{"formula": "GaAs(110) slab with 8.9 HBr per nm² adsorbed on its originally bare surface", "case": "1.35 nm² cell", "xc": "HSE06//r2SCAN+rVV10", "remark": "a rebuilt layer, which a real surface needn't reach; r2SCAN+rVV10 missed its lab check on level shifts", "change in vacuum level on surface modification, aligned to the potential in the slab interior [eV]": 0.26}
{"formula": "hydroxylated hexagonal (wurtzite) ZnO(10-10) with terminal OH at 3.0, bridging OH at 3.0 and H2O at 3.0 per nm²", "case": "Ti atom (in Cl3Ti; bonded to 3 Cl, and to 2 O of the surface) of the adsorbed product of the step O-H* + TiCl4 → O-TiCl3* + HCl, coverage 0.75 per nm²", "xc": "r2SCAN ΔSCF on r2SCAN+rVV10 geometries", "remark": "not checked against measurements; the product may have lower forms; less sure for a transition metal in a compound", "ΔBE_initial(Ti 2p3/2) vs. Ti bonded to 4 Cl in TiCl4(g) [eV]": -2.03}
{"formula": "reaction Rh(acac)2* → Rh(acac)* + acac* on Al/Rh-terminated RhAl(110)", "case": "acac: acetylacetonate", "xc": "RPBE//rev-vdW-DF2", "remark": "the barrier may be too low, as DFT didn't follow the whole path; the barrier may be far too high, as the path may not begin at the reactant's lowest pose", "barrier height from the adsorbed reactant to the transition state [eV]": 0.19}
{"formula": "a-InZnO (In:Zn = 1:2)", "case": "Zn atom (bonded to 4 O; 2.87 Å from the defect) at an O vacancy (charge +2; the missing O was bonded to 1 In and 3 Zn; nearest metals Zn at 2.5 Å, In at 2.8 Å, Zn at 2.9 Å, Zn at 3.0 Å and Zn at 3.1 Å)", "xc": "DFT (r2SCAN)", "remark": "such values missed their lab check; a learned potential made the glass", "⁶⁷Zn quadrupolar coupling constant C_Q [MHz]": 31.9, "asymmetry parameter η of the electric field gradient tensor": 0.48}